reaction Ru(chd)(CO)3* + O* → Ru(chd)(CO)2* + CO2* on Ru(10-15) precovered with 5.9 O per nm², 1.69 nm² cell, chd: 1,3-cyclohexadiene; rev-vdW-DF2 (remark: this method missed its lab check on clean surfaces' barriers; a ligand is bound by another atom than usual; the layer rearranges into a higher form than its reference, and a lower one may exist; an adsorbed state may be short-lived; the barrier may be far too high, as the path may not begin at the reactant's lowest pose; the search may have missed a lower arrangement of the layer); activation barrier with respect to the separately adsorbed reactants: 1.52 eV
cubic BN (F-43m) with Sn at 1.56% of the B positions and a dopant density of 1.3 × 10²¹ /cm³, periodic array of neutral dopants, at the undoped r2SCAN lattice, no spin-orbit coupling; r2SCAN meta-GGA (remark: not checked against measurements); calculated band gap of the pristine host: 4.991 eV
amorphous phase of In-Ga-Zn-O with 1:2:1 cation stoichiometry, H atom (neighbours Zn at 1.80 Å (which has 3 O), In at 1.80 Å (4 O); nearest O at 2.58 and 2.69 Å; H at 2.05 Å) at an O vacancy holding two H (charge 0; as two H on metals; the missing O was bonded to 1 In, 1 Ga and 1 Zn; nearest metals Zn at 1.8 Å, Ga at 2.1 Å, In at 2.6 Å, Ga at 3.1 Å and Ga at 3.2 Å); HSE06 on r2SCAN geometries (remark: such values missed their lab check, which had only other elements; a learned potential made the glass); ²H quadrupole coupling constant C_Q: 0.072 MHz; electric-field-gradient (EFG) asymmetry η: 0.17
HfO2 (amorphous, 6.7 surface OH per nm²), C atom (in C9H17N2Zr; bonded to H, 2 C and Zr; one of 5 alike) of the adsorbed product of the step O-H* + ZrCp(NMe2)3 → O-Zr(C5H5)(NMe2)2* + HNMe2, coverage 0.84 per nm²; r2SCAN ΔSCF on r2SCAN+rVV10 geometries (remark: not checked against measurements; one small patch, and a learned potential made the glass; the product may have lower forms); ΔBE(C 1s) vs. gas-phase ZrCp(NMe2)3 C bonded to H, 2 C and Zr: -0.92 eV; initial-state part of the C 1s shift (relative to C bonded to H, 2 C and Zr in gaseous ZrCp(NMe2)3): -0.09 eV; final-state (screening) part of the C 1s shift (relative to C bonded to H, 2 C and Zr in gaseous ZrCp(NMe2)3): -0.83 eV
α-quartz silica, substitutional Au on the Si site (Au_Si), in its lowest form at each charge; HSE06 hybrid DFT (remark: the supercell may bias an open shell's anisotropy; depends on the cell's size; it may have changed its form; not checked against measurements); ε(0/-1) − E_VBM at -2% biaxial (001) strain: 2.217 eV
Cu(111) (clean surface), F atom (in F5Mo; bonded to Mo) of the adsorbed product of the step MoF6 → MoF5* + F*, coverage 1.14 per nm²; PBEsol ΔSCF on r2SCAN+rVV10 geometries (remark: not checked against measurements; may be in another magnetic state; the product may have lower forms); F 1s binding energy shift relative to F bonded to Mo in gas-phase MoF6 (work function of the adsorbate-free surface added): -4.67 eV
2H-tungsten diselenide (P63/mmc, no. 194), substitutional P on the Se site (P_Se), 2H polytype, at the measured lattice, charge -1, C3v symmetry; RPBE; average distance between the defect P atom and 3 neighboring W atoms: 2.451 Å
gas-phase conversion of WHCl4 to WH2Cl3 via protonolysis by H2 with release of HCl; CCSD(T)//ωB97X-D3(BJ) (remark: the same calculation in ωB97M-V missed its lab check on transition metals' reaction enthalpies; a structure keeps a stray imaginary mode; strong spin-orbit coupling is left out); molar reaction enthalpy ΔrH at T = 298 K: 59.6 kJ/mol
RuAl(110)/Pca2_1-Hf0.5Zr0.5O2(001)/RuAl(110) heterostructure under short-circuit boundary conditions, 8 cation planes thick, ordered alloy, CsCl-type RuAl strained to fit the film, abrupt single-domain model, polarization counted from cubic fluorite, with 1/2 O removed and 1/2 N added for each outermost cation at its top interface, polarized toward the top interface, planes counted from the interface that the polarization points away from; r2SCAN+rVV10 (remark: not checked against measurements); out-of-plane component of the cation–anion relative polar displacement for cation layer 2: 0.28 Å; out-of-plane component of the cation–anion relative polar displacement for cation layer 3: 0.29 Å; out-of-plane component of the cation–anion relative polar displacement for cation layer 4: 0.29 Å; out-of-plane component of the cation–anion relative polar displacement for cation layer 5: 0.29 Å; out-of-plane component of the cation–anion relative polar displacement for cation layer 6: 0.30 Å; out-of-plane component of the cation–anion relative polar displacement for cation layer 7: 0.30 Å
amorphous phase of In-Ga-Zn-O with 1:1:4 cation stoichiometry, Zn atom (bonded to 4 O; 3.98 Å from the defect) at an O vacancy holding one H (charge +1; as H on metal; the missing O was bonded to 1 In and 2 Zn; nearest metals Zn at 1.7 Å, Zn at 1.7 Å, Zn at 2.8 Å, In at 3.0 Å and In at 3.3 Å); r2SCAN meta-GGA (remark: such values missed their lab check; a learned potential made the glass; includes a lasting rearrangement of the glass); ⁶⁷Zn quadrupole coupling constant (C_Q): 23.5 MHz; electric-field-gradient (EFG) asymmetry η: 0.48
molybdenum disilicide, (3 3 -2)-oriented surface, C11b structure, unreconstructed, vicinal to (110), second lowest-energy edge termination in PBEsol at midway chemical potentials, whose least coordinated atom is Si with 5 neighbours, stoichiometric; r2SCAN+rVV10 on rescaled PBEsol geometries (remark: not checked against measurements); work function Φ: 4.39 eV
wurtzite AlN alloyed with Ca and Sn at 25% and 25% of the cation sites, respectively, stress-free, one quasi-random Al24Ca12Sn12N48 cell, single domain; HSE06 hybrid DFT (remark: not checked against measurements); C11: 240 GPa; C12: 110 GPa; C13: 98 GPa; C33: 222 GPa; C44: 71 GPa
amorphous In2O3, In atom (bonded to 6 O; 3.88 Å from the defect) at an O vacancy holding one H (charge +1; as H on metal; the missing O was bonded to 4 In; nearest metals In at 2.0 Å, In at 2.1 Å, In at 2.2 Å, In at 2.9 Å and In at 3.5 Å); r2SCAN meta-GGA (remark: not checked against measurements; a learned potential made the glass; without the cell's charged background, about 0.2 eV higher per unit of positive charge; with the core hole its sign may differ); In 1s binding energy shift in the initial-state approximation, relative to the In mean in the pristine film: 0.40 eV; change in the atom's initial-state In 1s binding energy on introducing the defect: -0.03 eV
wurtzite gallium nitride, Li–Be defect pair (Li_Ga–Be_i), charge +1, spin 1/2, about Cs symmetry, nucleus: Ga with 4 N at 1.94 to 1.95 Å, 4.73 Å from the atom with the most spin, mean of 2 alike; r2SCAN on HSE06 geometries (remark: the isotropic part lacks core polarization; in a test radical the isotropic part was over 25% off the all-electron value); A_iso(⁶⁹Ga): -12.2 MHz; dipolar hyperfine coupling T(⁶⁹Ga) (A∥ = A_iso + 2T): 2.23 MHz
C diffusion along the Σ7 (321)[-111] symmetric tilt grain boundary in bcc Mo; r2SCAN meta-GGA (remark: this method missed its lab check); segregation energy from the Mo lattice interior, most stable bulk site as reference (negative = stable segregation): -1.84 eV
CH2CH(CH)O(ads) → CHCH(CH)O(ads) + H(ads) on the Rh(100) surface; RPBE//rev-vdW-DF2 (remark: not checked against measurements); ΔE of reaction with adsorbates at infinite separation: 0.21 eV
oxygen interstitial close to the amorphous HfO2/amorphous In2O3 interface, 2.4 Å into the amorphous HfO2 from interface 1, bonded to 1 Hf + 2 O at charge +2, bonded to 2 Hf + 2 In at charge -2; HSE06 hybrid DFT (remark: one site in one model; the defect moves or rebonds away from this site); total spin moment in charge state -1: 1 μ_B; d(O–Hf), shortest bond of the O atom, q = -1: 2.099 Å; intrinsic atomic orbital (IAO) partial charge of O in charge state -1: -0.80 e; maximum Hirshfeld spin moment on a single atom (O), charge state -1: 0.51 μ_B
β-Si3N4(0001) with 6.0 NH2 and 6.0 NH per nm², reaction N-Zr(NH2)(NMe2)2* + NH3 → N-Zr(NH2)2(NMe2)* + HNMe2 (co-reactant's ligand exchange; following N-H* + Zr(NMe2)4 → N-Zr(NMe2)3* + HNMe2 and then N-Zr(NMe2)3* + NH3 → N-Zr(NH2)(NMe2)2* + HNMe2; the grafted Zr is bonded to one NH and one NH2 of the surface), 1.50 nm² cell; HSE06-D3(BJ)//r2SCAN+rVV10 (remark: not checked against measurements); overall reaction energy ΔE (isolated reactants → isolated products): 0.33 eV; E(separated products) − E(separated reactants) at the best site found: 0.20 eV; energy of reaction with all products still adsorbed, relative to the isolated reactants: -0.48 eV; energy cost of releasing the product molecule from the surface into the gas phase: 0.81 eV
gallium zinc oxide (amorphous, 1 Ga per 2 Zn), O atom (bonded to 2 Ga and 1 Zn; 2.85 Å from the defect) at an O vacancy with one H 4.0 Å away (charge -1; as H on metal; the missing O was bonded to 1 Ga and 2 Zn; the metals nearest to the vacant site are Zn at 1.4 Å, Zn at 1.7 Å, Ga at 2.1 Å, Ga at 3.1 Å and Zn at 3.2 Å); r2SCAN meta-GGA (remark: such values missed their lab check; a learned potential made the glass; metals trap two of the electrons, and in HSE06 such forms are almost never as stable as charge +1); nuclear quadrupole coupling constant C_Q of ¹⁷O: 4.40 MHz; electric-field-gradient (EFG) asymmetry η: 0.16
unsupported (111) nanosheet comprising 6 cationic layers of orthorhombic Pca21-Hf0.5Zr0.5O2, polar axis c, Hf and Zr in alternate planes, with 1 × (OH⁻ added on the positive face and H⁺ added on the negative face), doped with 1 La for Hf and 1 interstitial H per 45 Å² cell, dopants in the outermost cation layer at the polarization's negative face; r2SCAN+rVV10 (remark: this method missed its lab check); E_seg(La) relative to mid-slab sites (negative if the segregated site is preferred): -2.329 eV per La
amorphous In-Ga oxide (In:Ga = 2:1), In atom (bonded to 6 O; to 7 O without the defect; 3.15 Å from the defect) at interstitial H (charge -1; as a hydroxyl; nearest metals Ga at 2.4 Å, In at 2.6 Å, Ga at 2.8 Å, In at 3.0 Å and In at 3.1 Å); r2SCAN meta-GGA (remark: not checked against measurements; a learned potential made the glass; metals trap two of the electrons, and in HSE06 such forms are almost never as stable as charge +1; without the cell's charged background, about 0.2 eV higher per unit of positive charge; with the core hole its sign may differ); In 1s binding energy shift in the initial-state approximation, relative to the In mean in the pristine film: 0.07 eV; change in the atom's initial-state In 1s binding energy on introducing the defect: -0.21 eV
amorphous Ga2O3 (a-Ga2O3), Ga atom (bonded to 5 O at 1.86 to 2.13 Å), defect-free, quenched sample 7; LAK on r2SCAN geometries (remark: such values missed their lab check; a learned potential made the glass); ⁷¹Ga NMR quadrupolar coupling parameter C_Q: 12.1 MHz
interstitial H near the interfaces of the Si(001)/SiO2/ZrO2 stack, 0.4 Å into the amorphous ZrO2 from interface 2, the first interface of SiO2 with ZrO2, bonded to 1 O at charge +1, bonded to 2 Zr at charge -1; TASK (remark: one site in one model; shallow levels aren't counted; includes a wider rearrangement of the stack; its depth differs with its charge); ground-state charge state in the p-type limit (EF at the Si VBM): 1 e; equilibrium charge state at EF = EC in Si: -1 e
indium gallium oxide (amorphous, 1 In per 2 Ga), O atom (bonded to 1 In and 2 Ga at 1.84 to 2.13 Å), defect-free, quenched sample 5; r2SCAN with semicore states (remark: such values missed their lab check; a learned potential made the glass); nuclear quadrupole coupling constant C_Q of ¹⁷O: 5.45 MHz
an extra Pt atom in amorphous Si3N4, charge -1, Fermi level at mid-gap, mean over cells' lowest sites; r2SCAN+rVV10 on r2SCAN geometries (remark: not checked against measurements; a learned potential made the glass; the guest binds to a flaw of the glass in some cells; charge or spin leaves the guest in some cells; the glass settled further in some cells); solution energy relative to bulk Pt: 1.87 eV; solution energy relative to a free platinum atom: -4.23 eV
FeF3(01-12) slab at its fivefold-coordinated site, reaction Fe* + 3 F* + CH4(g) → Fe vacancy + FeF2(CH3)(g) + HF(g) at a top Fe atom (originally bonded to 5 F), 1.33 nm² cell; rev-vdW-DF2//r2SCAN+rVV10 (remark: r2SCAN+rVV10 missed its lab check on which materials etch); energy of the overall reaction per atom removed: 4.67 eV
vacancy-compensated Sc-doped Hf0.25Zr0.75O2 (monoclinic, P21/c) with 12.5% Sc on cation sites and 3.12% vacancies on O sites, stress-free, one quasi-random Zr21Hf7Sc4O62 cell; HSE06 on r2SCAN+rVV10 geometries (remark: not checked against measurements); offset of the highest occupied level from that of the polar Pca2_1 phase, aligned at the anions: 0.01 eV; CBM relative to the polar Pca21 phase's CBM, anion-aligned: -0.19 eV
BaF2 (111) surface, reaction Ba* + 2 F* + H2(g) → Ba vacancy + BaHF(g) + HF(g) at a top Ba atom (originally bonded to 7 F), 1.48 nm² cell; RPBE//r2SCAN+rVV10 (remark: r2SCAN+rVV10 missed its lab check on which materials etch); energy of the overall reaction per atom removed: 6.57 eV
gaseous MnCp(CO)(N2)⁺, sextet, cation of: carbonyl(cyclopentadienyl)(dinitrogen)manganese; ωB97X-D3(BJ) (remark: a ground state's spin is unsure); E_ZPE: 2.676 eV
the second transition state in the aqueous cleavage of the Si-Si bond of SiH2(OH)-SiH3 (a cluster model of silicon) by water (helped by NH3), 3 further explicit waters, etchant at 1 mol/L, associative path; at this point: Si-Si breaks; B3LYP-D4/C-PCM; r(Si–Si_leaving): 2.959 Å; imag. freq. (abs. value): 127 cm⁻¹
amorphous phase of In-Ga-Zn-O with 2:3:1 cation stoichiometry, O atom (bonded to 1 Ga and 2 Zn; 3.83 Å from the defect) at an O vacancy (charge +2; the missing O was bonded to 1 In and 2 Ga; nearest metals In at 1.9 Å, Ga at 2.5 Å, Ga at 2.6 Å, Ga at 3.0 Å and Ga at 3.3 Å); LAK on r2SCAN geometries (remark: such values missed their lab check; a learned potential made the glass); nuclear quadrupole coupling constant C_Q of ¹⁷O: 4.35 MHz
wurtzite aluminum nitride, Zr–vacancy defect pair (Zr_Al–v_N), charge +1, spin 1/2, about Cs symmetry, nucleus: N with 4 Al at 1.90 to 1.96 Å and 1 Zr at 2.79 Å, 2.79 Å from the atom with the most spin; r2SCAN on HSE06 geometries (remark: in a test radical the isotropic part was over 25% off the all-electron value); ¹⁴N isotropic hyperfine coupling constant: 19.7 MHz; ¹⁴N dipolar HFCC A_dip (A∥ = A_iso + 2A_dip): 2.30 MHz